DFT results

At the LAK on r2SCAN geometries level, an O atom (bonded to 4 In; 3.39 Å from the defect) at interstitial H (charge +1; as a hydroxyl; nearest metals In at 2.5 Å, Ga at 2.7 Å, In at 2.7 Å, In at 2.8 Å and In at 3.1 Å) in non-crystalline In–Ga–Zn oxide with [In]:[Ga]:[Zn] = 2:1:1 (remark: such values missed their lab check; a learned potential made the glass) shows a C_Q(¹⁷O) of 2.84 MHz.
According to HSE06, Au_Si–F_i in diamond cubic elemental silicon (space group Fd-3m) (charge +1, spin 1/2, about Cs symmetry, nucleus: Si with 3 Si at 2.33 to 2.36 Å and 1 Au at 2.44 Å, 4.18 Å from the atom with the most spin, mean of 2 alike) (remark: rough, as it's sensitive to the k-mesh; the isotropic part lacks core polarization) has a smallest-magnitude principal value of the ²⁹Si hyperfine tensor of -10.4 MHz, a ²⁹Si hyperfine parameter A2 (principal values ordered by magnitude) of -11.6 MHz and a largest-magnitude principal component of A(²⁹Si) of -38.0 MHz.
At the HSE06 ΔSCF on r2SCAN+rVV10 geometries level, a Si atom (in F2Si; bonded to 2 F, and to O and Si of the surface) of reacted SiF2 (inserted into a surface Si-O bond) on OH-terminated amorphous SiO2 (4.1 OH nm⁻²) (areal coverage of 0.69 per square nanometer) (remark: its lab check passed, but had no case like this; one small patch, and a learned potential made the glass; the surface is metastable, as it has a lower form; other products may be lower) shows a Si 2p3/2 core ionization energy (relative to the vacuum level of the surface with no adsorbate, calibrated using one experimental peak) of 108.63 eV and a binding energy offset of the silicon 2p3/2 photoemission peak from the substrate's own peak of -0.28 eV.
At the r2SCAN level, an O vacancy near the SiO2/polar-GaN interfaces (1.8 Å into the amorphous SiO2 from interface 2, the N face, (000-1), of GaN against SiO2, at a site bonded to 1 Ga + 1 Si, Fermi level at the VBM of GaN, against O2 molecules) (remark: one site in one model; the defect moves or rebonds away from this site; not converged with the cell's size; not checked against measurements) shows a defect formation energy in charge state +2 of 1.15 eV and a defect formation energy in charge state +1 of 3.30 eV.
According to r2SCAN, the Mo_In defect in cubic indium monophosphide (space group F-43m) (charge state +1, 2 unpaired electrons) has an isotropic on-site force constant of Mo of 15.2 eV/Å².
At the transition-state theory on r2SCAN+rVV10 (no better than guessing on published processes) level, the initial uptake of Si2H6 with no inhibitor on bare Si(100), with buckled dimers (p(2×2)) versus amorphous Si2N2O with 1.7 NH2, 3.4 OH and 3.4 NH per nm² (precursor supplied at 10 Pa) (remark: this method missed its lab check on sticking probabilities; first steps on ideal surfaces, not a film's selectivity; one patch of a glass that a learned potential made; the limits are for a further step that takes 1 s or no time; the slab has a lower form; this approach missed its lab check on selectivity) shows a log10 relative uptake rate (bare Si vs. Si2N2O, 500 °C, lower limit) of 7.2, a log10 relative uptake rate (bare Si vs. Si2N2O, 600 °C, lower limit) of 5.6, an upper limit on the base-10 logarithm of the ratio of precursor uptake rates on bare silicon versus Si2N2O at 500 °C of 8.5 and an upper limit on the base-10 logarithm of the ratio of precursor uptake rates on bare silicon versus Si2N2O at 600 °C of 7.4.
At the PBEsol level, Cu/Cu(111), single adatom at an A-type step with alternating Cu and Co edge atoms (remark: the same calculation in r2SCAN+rVV10 missed its lab check on barriers; the added element's arrangement is assumed) shows a diffusion barrier for hops on the terrace above the step of 0.078 eV, an edge-diffusion activation barrier at the lower step edge (hop mechanism) of 0.422 eV, a step-down diffusion barrier via the hopping mechanism, relative to the upper-edge site of 0.559 eV, an Ehrlich–Schwoebel barrier for hopping (step-descent saddle energy minus terrace saddle energy) of 0.339 eV, an exchange barrier for interlayer transport down the step, measured from the upper-edge site of 0.416 eV and an ESB for descent by exchange (descent transition state relative to terrace transition state) of 0.197 eV.
According to RPBE on r2SCAN+rVV10 geometries, Ru adatom on a free-standing graphene sheet with a C monovacancy edged by 3 N dopants, one on each rim site (remark: the same calculation in r2SCAN+rVV10 missed its lab check) has a binding energy at the global-minimum site with respect to the free atom, positive if bound of 4.14 eV, a transition-state energy for penetration relative to the free atom of -1.02 eV, an energy of the most strongly bound site measured from the adatom state on the pristine sheet of -3.22 eV and a transition-state energy of through-layer migration, adatom on the pristine layer as reference of -0.10 eV.
According to r2SCAN, vacancy-mediated Si self-diffusion in tungsten silicide (space group I4/mmm) (self-diffusion, element-rich limits from the pure elements or the onset of spontaneous vacancy formation, other compounds neglected) (remark: this method missed its lab check; may not be converged with the cell's size; diffusion in real samples may be far faster) has an Ea for diffusion, equilibrium cv, W-rich of 2.23 eV and an Ea for diffusion, equilibrium cv, Si-rich of 2.70 eV.
At the r2SCAN + a Boltzmann size-effect model level, tetragonal diplatinum silicide ((001) surface orientation, [100] transport direction, no grain boundaries, purely diffuse surface scattering) (remark: not checked against measurements; its bulk resistivity comes from a calculation that missed its lab check) shows a 295 K resistivity of a 5 nm-thick film of 30.3 μΩ-cm, a 295 K resistivity of a 10 nm-thick film of 17.6 μΩ-cm and a 295 K resistivity of a 20 nm-thick film of 10.9 μΩ-cm.
According to LAK on r2SCAN geometries, an In atom (bonded to 5 O; 3.14 Å from the defect) at interstitial H (charge -1; as a hydroxyl; nearest metals In at 2.4 Å, In at 2.6 Å, In at 2.6 Å, In at 2.9 Å and In at 3.0 Å) in amorphous oxide of In and Zn in the atomic ratio 5:1 (remark: such values missed their lab check, which had only other elements; a learned potential made the glass; it may ionize in a larger cell; metals trap two of the electrons, and in HSE06 such forms are almost never as stable as charge +1; includes a lasting rearrangement of the glass) has an indium-115 quadrupolar coupling C_Q of 249 MHz.
According to PBEsol, LuCoC2 (space group Amm2) (r2SCAN-relaxed structure, a < b < c) has a resistivity–mean free path product for transport along a, constant-λ approximation of 12.7 ×10⁻¹⁶ Ω m², a resistivity–mean free path product for transport along b, constant-λ approximation of 28.7 ×10⁻¹⁶ Ω m², a ρλ along the c axis at constant λ of 23.1 ×10⁻¹⁶ Ω m² and a ρλ product (constant mean free path, from the direction-averaged conductivity) of 19.1 ×10⁻¹⁶ Ω m².
According to rev-vdW-DF2, the band of the rock of NH2 bonded to Si (the lower in wavenumber of 2 such; 4 modes per cell) on a-Si3N4 with 4.3 NH2 sites/nm² and 4.3 NH sites/nm² (in-plane cell area of 1.2 nm²) (remark: not checked against measurements; one small patch, and a learned potential made the glass) has an integrated IR absorption intensity per cell, polarised along the surface normal of 16 km/mol.
At the PBEsol ΔSCF on r2SCAN geometries level, Si_Ga–v_As in zinc-blende gallium monoarsenide (charge 0, atom: Ga with 3 As at 2.51 to 2.66 Å and 1 Ga at 2.77 Å, 2.0 Å from the defect) (remark: such values missed their lab check, which had only other elements; one k-point can split like atoms by about 0.3 eV) shows a Ga 2p core-level shift relative to the perfect crystal of -0.23 eV.
According to ωB97M-V/SMD//B3LYP-D4, the aqueous cleavage of the Si-O bond of Si(OH)3-OH by HF2⁻ (no further explicit waters, etchant at 1 mol/L, associative path) (remark: this method missed its lab check; with so few waters the separated reactants lie too high, so the etchant seems too reactive) has a ΔG‡ at 25 °C (maximum rise in G from the reactants or any prior minimum) of 35.0 kJ mol⁻¹, a log10 of the reaction rate per bond in 1/s from the Eyring equation at 25 °C with 1 M etchant of 6.7 and a base-10 logarithm of the second-order rate constant per bond in L/(mol·s) from the Eyring equation at 25 °C and infinite dilution of 7.9.
At the LAK on r2SCAN geometries level, an O atom (bonded to 1 In, 1 Ga and 2 Zn; 2.56 Å from the defect) at an O vacancy (charge 0; the missing O was bonded to 3 In and 1 Zn; nearest metals In at 1.9 Å, In at 2.0 Å, In at 2.4 Å, Zn at 2.7 Å and Ga at 3.6 Å) in non-crystalline In–Ga–Zn oxide with [In]:[Ga]:[Zn] = 4:1:1 (remark: such values missed their lab check; a learned potential made the glass; it may ionize in a larger cell) shows a C_Q(¹⁷O) of -2.99 MHz.
According to harmonic transition-state theory on RPBE//rev-vdW-DF2, the reaction MoO2(acac)2* → MoO2(acac)* + acac* on Mo(111) (acac: acetylacetonate) (remark: no saddle, as the path falls straight to the products) has a log10 kf(200 °C) in s⁻¹ of 11.9, a log10 kf(300 °C) in s⁻¹ of 12.0, a log10 kf(400 °C) in s⁻¹ of 12.2, a lg(k_rev/s⁻¹) at 300 °C, site-normalised, unit coverages of 2.9 and a log10 γ at 300 °C, γ = reaction probability per gas-surface collision of 0.0.
At the LDA level, Hf-doped wurtzite Al0.75Sc0.25N with Hf on 6.25% of cation sites and charge-compensating vacancies on 2.08% of cation sites ((0001) film, εxx = εyy = +1%, single SQS cell (Al32Sc12Hf3N48)) (remark: not checked against measurements) shows an a-axis lattice constant of 3.291 Å and a lattice parameter c of 4.781 Å.
According to HSE06-D3(BJ)//r2SCAN+rVV10, the reaction O-H* + ZnMe2 → O-ZnMe* + CH4 (first ligand exchange) on bixbyite In2O3(111) ALD starting surface with 3.4 bridging hydroxyls (OH) per nm² (A = 1.78 nm² per surface cell) (remark: r2SCAN+rVV10 missed its lab check on barriers) has an Ea (relative to an intermediate) of 0.97 eV, a transition-state energy relative to the separated reactants of -0.27 eV, a ΔE‡_rev (adsorbed products) of 0.85 eV and an energetic span δE, max(Ej − Ei) with state j after state i, desorption included of 0.97 eV.
At the rev-vdW-DF2 level, solid Ga2Br6 (molecular crystal, space group P21/c, 2 formula units per primitive cell) (remark: this method missed its lab check on differences between like compounds; melting and decomposition are ignored; a very soft mode may overstate the entropy and pressure; this functional's sublimation energies depend on the pseudopotentials) shows a common logarithm of the equilibrium vapor pressure in Pa at 25 °C of -0.7, a common logarithm of the equilibrium vapor pressure in Pa at 50 °C of 0.6, a common logarithm of the equilibrium vapor pressure in Pa at 100 °C of 2.6, a common logarithm of the equilibrium vapor pressure in Pa at 150 °C of 4.1 and a T_sub(P_vap = 1 Torr) of 361 K.
According to rev-vdW-DF2, CH2C* → CH2* + C* on Al-terminated γ-TiAl(110) has a length of the breaking C-C bond at the TS of 2.21 Å, an absolute value of the transition-state imaginary frequency, frozen slab of 373 cm^-1, a q_Bader(ads) at the TS of -2.94 e and an E_ZPE(TS) − E_ZPE(IS) of -0.07 eV.
At the rev-vdW-DF2 level, the reaction 23 Mo(s) + Mo(CH2CHCHCH2)3(g) → 12 Mo2C(s) + 9 H2(g) (remark: this method missed its lab check, putting depositions too far uphill) shows a ΔE_rxn (electronic) of -8.27 eV, a ΔG_rxn (200 °C, each gas at 1 bar) of -14.92 eV, a ΔG_rxn (300 °C, each gas at 1 bar) of -15.85 eV and a ΔG_rxn (400 °C, each gas at 1 bar) of -16.83 eV.
At the transition-state theory on ωB97M-V//PBE0-D3(BJ) level, the gas-phase reaction ZnMe(StBu) → ZnMe(SH) + Me2C=CH2 (remark: not checked against measurements) shows a log10 k∞ (s⁻¹) at 200 °C of -12.0, a log10 k∞ (s⁻¹) at 300 °C of -7.3 and a log10 k∞ (s⁻¹) at 400 °C of -4.1.
According to rev-vdW-DF2, P(CH3)3 adsorbed on Al-terminated theta-CuAl2(001) has a ΔE_ZPE,ads of 0.04 eV, a q_ads (Bader) of -0.10 e, an adsorbate-induced work function change, one adsorbate per 1.46 nm² of -0.83 eV and a maximum harmonic vibrational wavenumber of the adsorbate of 3027 cm^-1.
At the ωB97X-D3(BJ) level, gaseous Co(CO)2(NO)(CNMe) (name: dicarbonyl(methyl isocyanide)(nitrosyl)cobalt) shows a zero-point energy of 1.948 eV.
According to r2SCAN, the Mo_C defect in cubic diamond (carbon) (neutral defect with 2 unpaired electrons) has a Mo–C distance to the 4 nearest C neighbors of 1.86 Å and a longitudinal force constant ΦL(Mo–C) for the 4 C atoms nearest to Mo of 30.7 eV/Å².
At the LDA level, monoclinic (P21/c) Hf0.5Zr0.5O2 with Gd on 12.5% of the cation sites, Ge on 6.25% of the cation sites and compensating vacancies on 3.12% of the O sites (stress-free, one quasi-random Hf13Zr13Gd4Ge2O62 cell) (remark: not checked against measurements; the cell is held, and may deform if free) shows an orientationally averaged ε∞ of 4.98.
At the r2SCAN level, D024 TiNi3 (at the r2SCAN equilibrium geometry) shows a vF (Fermi-surface average) of 3.83 ×10⁵ m/s.
At the ωB97X-D3(BJ) level, gaseous SiFCl2⁺ (singlet, cation of: dichlorofluorosilyl radical) shows a charge on the Si atom from Hirshfeld population analysis (HPA) of 0.77 e, a charge on the F atom from Hirshfeld population analysis (HPA) of -0.09 e and a q_Hirshfeld per Cl atom of 0.16 e.
According to transition-state theory on ωB97M-V//PBE0-D3(BJ), the gas-phase reaction Sn(OiPr)2 → Sn(OH)(OiPr) + propene (remark: not checked against measurements) has a log10 k∞ (s⁻¹) at 200 °C of -14.5, a log10 k∞ (s⁻¹) at 300 °C of -9.5 and a log10 k∞ (s⁻¹) at 400 °C of -5.9.
According to PBEsol ΔSCF on r2SCAN+rVV10 geometries, a Ga atom (in CH3Ga; bonded to C, and to 3 Ir of the surface) of reacted GaMe3 (split into CH3Ga (on Ir) and 2 × CH3 (on Ir)) on p(2×2)-O/Ir(111) (0.25 ML, fcc hollow) (areal coverage of 0.98 per square nanometer) (remark: not checked against measurements; other products may be lower) has a core-level Ga 2p3/2 binding-energy shift (relative to Ga bonded to 3 C in gaseous GaMe3, after adding the adsorbate-free surface's work function) of -0.94 eV.
According to r2SCAN+rVV10, Ag4 cluster on Al(111) (most stable of the structures adsorbed flat) has a shortest Ag-Ag distance in the cluster of 2.82 Å, a min. distance to a surface aluminum atom of 2.62 Å, a total Hirshfeld spin moment of the cluster of 0.0 μ_B and a cluster–substrate binding energy excluding the relaxation of the detached cluster (positive = bound) of 6.01 eV.